Co(tmeda)Cl2/NH3 thermal ALD of Co on Co(0001), doses: 10 Pa for 2 s then 100 Pa for 10 s, with 5 s purges, tmeda: tetramethylethylenediamine | a mean-field microkinetic model on optB88-vdW//rev-vdW-DF2 (worse than guessing on published processes) (remark: this model missed its lab check; depends on steps whose barriers are unknown; the model has no sink for the precursor's carbon, so any that stays limits growth; no growth of Co, with solid CoN (which is unstable to its elements at 300 °C, and so stands for an impure film) favoured; that may be false, as this functional puts deposition too far uphill) | net areal density of Co atoms added per cycle at 200 °C 0.00 atoms/nm²